Computed values

According to BLYP, tetragonal hafnium oxide has a frequency of the lowest Γ-point optical mode (negative values denote imaginary frequencies) of -47.41 1/cm.
At the PBE level, ordered W0.5Mo0.5O2 [Cmmm] shows a frequency of the lowest Γ-point optical mode (negative values denote imaginary frequencies) of 142.0 1/cm.
At the PET-OMat-S+D3(BJ) (machine-learned potential) level, Ba2ZrSnO6 [P4/mmm] (+1% biaxial strain in the (001) plane, other dimensions held) shows a frequency of the lowest Γ-point optical mode (negative values denote imaginary frequencies) of 82.90 1/cm.
At the PET-MAD-S 1.6 (machine-learned potential) level, C2 Si1 W1 [P3m1] shows a frequency of the lowest Γ-point optical mode (negative values denote imaginary frequencies) of 56.07 1/cm.